Simulation summary

compound, space group, system, functional, result
monoclinic In1 N5 Sc2 Y2, C2/m, -, DFT-LDA, lattice constant a 10.74 Å; lattice constant b 3.282 Å; lattice constant c 8.049 Å; density 6.041 g/cm³; mean distance to the nearest neighbour 2.267 Å; β of the conventional cell 118.7 °
tetragonal In2 N7 Sc5, I4/mmm, at 3 gigapascals, DFT (PBEsol), lattice constant a 3.180 Å; lattice constant c 31.72 Å; density 5.720 g/cm³; mean distance to the nearest neighbour 2.222 Å; shortest distance from In to its first shell of neighbours 2.248 Å; longest distance from In to its first shell of neighbours 2.332 Å